Simulation summary

V₄CrMn₅ in P4/mmm by r2SCAN meta-GGA (remark: may be wrong, to judge by measurements) → Curie point Tc 2860 K, MFA critical temperature Tc 3770 K, paramagnetic Curie–Weiss temperature -6360 K, bandwidth of spin-wave excitations 902 meV, spin-wave stiffness constant D 15100 meV Å², exchange stiffness A 69 pJ/m
La₆Fe₂Cu in Immm by r2SCAN meta-GGA → Curie point Tc 549 K
Ba₃EuBr₄F₄ in P4mm by r2SCAN+U → Curie point Tc 0.064 K, MFA critical temperature Tc 0.24 K, paramagnetic Curie–Weiss temperature 0.24 K, bandwidth of spin-wave excitations 0.058 meV
Sc₆IrAs₂ in P6̄2m by r2SCAN meta-GGA → Curie point Tc 258 K, spin-wave stiffness constant D 352 meV Å², exchange stiffness A 2.8 pJ/m